We ran HSE06 on r2SCAN geometries on an O atom (bonded to 1 In, 1 Ga and 2 Zn at 1.88 to 2.27 Å) in amorphous phase of InGaZnO4 (3 K/ps quench) (non-defective cell, melt-quench realization 8) (remark: such values missed their lab check; a learned potential made the glass; the sign means little, as η is near 1) and found that its C_Q(¹⁷O) is -4.02 MHz.